At the r2SCAN+rVV10 level, the reaction Ru(EtCp)2 → Ru(EtCp)* + EtCp* (Ru(EtCp)2 = bis(ethylcyclopentadienyl)ruthenium) on clean amorphous HfO2 (1.19 nm² cell) (remark: this method missed its lab check on barriers; a lower path may exist; one patch of a glass that a learned potential made) shows an apparent activation energy relative to the separated reactants of 0.92 eV. At the transition-state theory on r2SCAN+rVV10 level, the reaction [C4H7O2]* + Ru(tmm)(CO)3 → [C4H7O2]Ru(tmm)(CO)2* + CO (Ru(tmm)(CO)3 = tricarbonyl(trimethylenemethane)ruthenium) at a full inhibitor layer of butanoic acid (bound by nPrCOOH → C4H7O2* + ½ H2; 5.6 per nm²), less one molecule per cell, on bare TiN(100) slab (1.78 nm² cell, gas at 10 Pa) (remark: not checked against measurements; from a constrained structure, not a true saddle; its electronic state is in doubt; the final products' energy is unknown; with estimated vibrations) shows a base-10 logarithm of the per-site net rate in s⁻¹ at 150 °C, assuming no competing reactions of -50.9, a base-10 logarithm of the per-site net rate in s⁻¹ at 250 °C, assuming no competing reactions of -41.6 and a base-10 logarithm of the per-site net rate in s⁻¹ at 350 °C, assuming no competing reactions of -35.3. According to ωB97M-V//r2SCAN+rVV10, the reaction Ru(PhEt)(Et-chd) → Ru(PhEt)* + Et-chd (with further changes of bonds; Ru(PhEt)(Et-chd) = (1-ethyl-1,4-cyclohexadiene)(ethylbenzene)ruthenium) on α-cristobalite SiO2(101) surface with a single-silanol density of 4.9 nm⁻² (1.63 nm² cell) (remark: r2SCAN+rVV10 missed its lab check on barriers; a lower path may exist; other bonds change too; the saddle covers only part of the step; the saddle may be that of another motion) has a ΔE‡ (from the adsorbed state) of 1.85 eV and an apparent activation energy relative to the separated reactants of 0.76 eV. At the optB88-vdW//r2SCAN+rVV10 level, the reaction [C5H7O2]* + HfCp2Me2 → Me* + [C5H7O2]Hf(C5H5)2Me* (HfCp2Me2 = bis(cyclopentadienyl)dimethylhafnium) at a full inhibitor layer of acetylacetone (enol) (bound by Hacac → C5H7O2* + ½ H2; 2.5 per nm²), less one molecule per cell, on bare Ru(0001) slab (1.57 nm² cell) (remark: not checked against measurements) shows an energy of the adsorbed products relative to the separated reactants of -1.58 eV. According to transition-state theory on r2SCAN+rVV10, the reaction C2H3O2* → CH3* + CO2 at a full inhibitor layer of acetic acid (bound by AcOH → C2H3O2* + ½ H2; 5.2 per nm²) on bare TaN(100), cubic phase, distorted (1.54 nm² cell) (remark: this method missed its lab check on layers' densities and losses; a higher saddle may lie on the way; the ideal slab's distortion is peculiar to this cell; with estimated vibrations) has an Arrhenius activation energy E_a,f of the forward step, T = 250 °C of 2.73 eV, a log10 of the forward pre-exponential factor (in s⁻¹) at 250 °C of 13.5, a log10 of the forward reaction rate constant in s⁻¹, T = 250 °C of -12.8 and a log10 of the reverse rate constant in s⁻¹ at 250 °C of 6.8. At the r2SCAN+rVV10 level, the reaction Zr(NMe2)4 → Zr(NMe2)3* + NMe2* (Zr(NMe2)4 = tetrakis(dimethylamido)zirconium) at a full inhibitor layer of aniline (bound by aniline → C6H6N* + ½ H2; 2.7 per nm²) on bare W(110) slab (1.48 nm² cell) (remark: not checked against measurements) shows an energy of the adsorbed products relative to the separated reactants of -0.49 eV. At the HSE06-D3(BJ)//r2SCAN+rVV10 level, the reaction Ru(CO)3(tmm·H)* + H2 → RuH(CO)3* + tmm·H2 on Si(100)-(2×1), with one H on each dimer atom, carrying the product of Si-H* + Ru(tmm)(CO)3 → Si-Ru(CO)3(tmm·H)* (1.18 nm² cell) (remark: not checked against measurements; the precursor's own reaction is doubtful) shows a ΔE‡ (from the adsorbed state) of 1.27 eV, an apparent activation energy relative to the separated reactants of 1.22 eV, an energy of the adsorbed products relative to the separated reactants of -0.56 eV, a ΔE_rxn (separated reactants → separated products) of 0.60 eV and a gaseous product desorption energy of 1.16 eV. According to rev-vdW-DF2//r2SCAN+rVV10, the reaction O-H* + HfCl4 → O-HfCl3* + HCl at a full inhibitor layer of 3-hexyne (bound by hexyne + H* → C6H11*; 2.8 per nm²), less one molecule per cell, on wurtzite CoO(0001) with 5.7 bridging OH per nm² (a model of cobalt's native oxide) (1.40 nm² cell) (remark: not checked against measurements; from a constrained structure, not a true saddle; the products lie above the transition state; this method nearly closes the oxide's gap) has an apparent activation energy relative to the separated reactants of -1.68 eV and a shift of the transition-state energy by the inhibitor, inhibited less uninhibited surface, each at its best site of 0.38 eV. At the transition-state theory on rev-vdW-DF2//r2SCAN+rVV10 level, the reaction RuCpEt(CO)2 → Ru(C5H5)(CO)2* + Et* (RuCpEt(CO)2 = dicarbonyl(cyclopentadienyl)(ethyl)ruthenium) on bare Co(0001) slab (0.84 nm² cell, gas at 10 Pa) (remark: this method missed its lab check on sticking probabilities; a lower path may exist; a structure isn't fully relaxed; with estimated vibrations) shows a log10 of the forward rate constant from the adsorbed state (s⁻¹) at 250 °C of 8.1. According to r2SCAN+rVV10, the reaction Ru(chd)(CO)3 → Ru(chd)(CO)2* + CO* (Ru(chd)(CO)3 = tricarbonyl(1,3-cyclohexadiene)ruthenium) at a full inhibitor layer of pyridine (bound by pyridine → C5H4N* + ½ H2; 4.7 per nm²), less one molecule per cell, on bare Cu(111) slab (1.48 nm² cell) (remark: an unconfirmed saddle; the inhibitors move aside, over an unknown barrier) has a QTAIM charge of the reacting Ru atom at the transition state of 0.64 e and a QTAIM charge of the reacting C atom at the transition state of 0.74 e. According to transition-state theory on rev-vdW-DF2//r2SCAN+rVV10, the reaction C3H4F3S* → C3H4F3* + S* at a full inhibitor layer of CF3C2H4SH (bound by CF3C2H4SH → C3H4SF3* + ½ H2; 5.9 per nm²) on bare Mo(110) (1.54 nm² cell) (remark: r2SCAN+rVV10 missed its lab check on layers' densities and losses; the top and products are at different molecules of the layer; with estimated vibrations) has an Arrhenius activation energy E_a,f of the forward step, T = 250 °C of 0.54 eV, a log10 of the forward reaction rate constant in s⁻¹, T = 250 °C of 8.3 and a log10 of the gross forward rate per site in s⁻¹ at 250 °C, not corrected for the reverse reaction of 8.3. According to transition-state theory on rev-vdW-DF2//r2SCAN+rVV10, the reaction Ge-H* + Hf(NEtMe)4 → Ge-Hf(NEtMe)3* + HNEtMe (Hf(NEtMe)4 = tetrakis(ethylmethylamido)hafnium) on Si0.5Ge0.5(100)-(2×1) slab with one H adsorbed on each atom of the surface dimers (1.22 nm² cell, gas at 10 Pa) (remark: this method missed its lab check on sticking probabilities; crowded by its periodic images; one random arrangement of the alloy) has an Arrhenius activation energy of the reaction from the adsorbed state at 250 °C of 0.28 eV, a log10 of the forward rate constant from the adsorbed state (s⁻¹) at 250 °C of 10.3, a log10 of the reverse rate constant in s⁻¹ at 250 °C of 12.6 and a log10 of the reaction probability per impingement at T = 250 °C of -2.5.